{"compound": "MoSSe", "system": "As substituting for S in a sheet, 14.3% As", "method": "DFT (PBEsol)", "thickness between the outermost atoms [Å]": 3.450, "⟨dNN⟩ (dopant site, 3-fold coordination) [Å]": 2.556, "change in the in-plane area per atom [%]": 0.501}
{"compound": "Sb₃GaSe₄Te₂", "system": "neutral tellurium-on-antimony antisite (next to 6 Se) in a sheet, supercell size: 20 atoms", "method": "DFT (PBE)", "thickness between the outermost atoms [Å]": 8.123, "average outward displacement of the defect's nearest neighbors [Å]": -0.025, "max. displacement of host atoms [Å]": 0.226}